DFT results

bixbyite yttrium oxide, fluorine-zirconium pair (F_O–Zr_Y), charge +1, spin 1/2, on the Y site with 6 O at a mean 2.28 Å, about C1 symmetry, nucleus: Y with 6 O at 2.25 to 2.34 Å, 3.48 Å from the atom with the most spin; PBEsol on HSE06 geometries (remark: hardly checked against measurements for such a metal; the isotropic part lacks core polarization); ⁸⁹Y Fermi contact coupling a_iso: -10.1 MHz; anisotropic ⁸⁹Y hyperfine parameter b (A∥ = a + 2b): -0.32 MHz